DFT results

rev-vdW-DF2 predicts that an ordered monolayer of the thiol C12H10S (R-SH → RS* + H*, R = biphenyl-4-yl, H* on a surface anion) on bare AlN(10-10) (2.59 molecules per nm², 2 per cell) (remark: this kind of calculation missed its lab check; such changes were mostly too negative) has a change in work function on coating (the step in the vacuum level, with no band bending) of -0.50 eV.